With r2SCAN with spin-orbit coupling, we obtain for Ag2GaSe2I (Cc, monoclinic) a spin splitting at the valence edge in r2SCAN of 1 meV, a Rashba coefficient of the valence edge in r2SCAN of 0.08 eV Å, a share of the valence edge's spins on one axis in r2SCAN of 85 %, an overall share of the valence edge's spins on one axis in r2SCAN of 85 % and a spin splitting at the conduction edge in r2SCAN of 1 meV.